{"compound": "zinc-blende GaP", "system": "W-for-Ga substitution (W_Ga), defect density 1e20 cm-3, +1 charge state, 2 unpaired spins, electron-phonon scattering not included", "method": "PBEsol (partly with r²SCAN force constants) + T-matrix and Boltzmann transport", "remark": "the same calculation in r2SCAN missed its lab check on dopants that give free carriers; leaves out scattering by the defect's spin or reorientation; from a small supercell, whose images affect the defect strongly", "mean phonon-defect scattering rate from the mass change alone (0.5 THz) [ns⁻¹]": 0.032, "mean phonon-defect scattering rate from the mass change alone (1 THz) [ns⁻¹]": 0.78, "mean phonon-defect scattering rate from the mass change alone (1.5 THz) [ns⁻¹]": 11, "mean phonon-defect scattering rate from the mass change alone (2 THz) [ns⁻¹]": 130, "mean phonon-defect scattering rate from the mass change alone (3 THz) [ns⁻¹]": 27}
{"compound": "perovskite SrTiO3 with 6 Ba for Sr in 8 formula units", "system": "one quasi-random cell, stress-free, space group Cm, pseudocubic axes a ≤ b ≤ c", "method": "r²SCAN+rVV10", "remark": "not checked against measurements", "lattice constant a [Å]": 3.973, "lattice constant b [Å]": 3.980, "lattice constant c [Å]": 3.980, "volume per formula unit [Å³]": 62.93, "mean bond angle at the anions that join octahedra [degrees]": 173.0, "largest deviation of a cell angle from 90° [degrees]": 0.1}
{"compound": "hydroxylated α-Al2O3(0001) (15.3 nm⁻² bridging OH) with 4.4 nm⁻² adsorbed HF", "system": "periodic surface cell, 1.37 nm² in area", "method": "rev-vdW-DF2//r²SCAN+rVV10", "remark": "a rebuilt layer, which a real surface needn't reach", "shift of the vacuum level from the unmodified surface (against the potential deep in the slab) [eV]": 1.27}
{"compound": "Co occupying Si sites at a symmetric tilt boundary in C11b MoSi2 (boundary plane (112), tilt axis [1-10])", "system": "solute coverage of 1.22 nm⁻²", "method": "PBEsol + Landauer transport", "remark": "the same calculation in r2SCAN missed its lab check on pure metals' clean boundaries; what a magnetic solute adds depends strongly on the functional; the functionals differ on the solute's moment; may not be converged; sensitive to the cell, as the crystal has few channels", "specific resistance of one spin channel alone (spin up) [fΩ m²]": 139, "specific resistance of one spin channel alone (spin down) [fΩ m²]": 44.6}
{"compound": "an extra Na atom in amorphous In2O3", "system": "Fermi level at mid-gap", "method": "DFT (r2SCAN)", "remark": "not checked against measurements; a learned potential made the glass", "most stable charge state [e]": 1}
{"compound": "unimolecular gas-phase decomposition of TaCl4(OAc) to TaCl4 + OAc", "method": "B2GP-PLYP-D3(BJ)//ωB97X-D3(BJ)", "remark": "not checked against measurements", "bond dissociation energy at 0 K [eV]": 4.45}
{"compound": "N in place of one Ir atom 0.7 Å below the stepped Ir(211) surface", "system": "N relaxes off the site", "method": "r²SCAN+rVV10 on rescaled rev-vdW-DF2 geometries", "remark": "the same calculation in rev-vdW-DF2 missed its lab check on pure metals; metastable, as the impurity lies over 1 eV lower away from the site", "substitution energy (N taken from gaseous NH3 minus 3/2 H2, Ir returned to solid Ir) [eV]": 2.66, "segregation energy (from the like site 4.6 Å deep, negative if this site is favored) [eV]": -2.07}
{"compound": "HBr adsorbed on Si-terminated ZrSi2(021) (axes c < a < b)", "method": "RPBE//rev-vdW-DF2", "remark": "the same calculation in rev-vdW-DF2 missed its lab check; some starts fell apart, so it may be short-lived", "adsorption energy (negative if bound) [eV]": 0.12}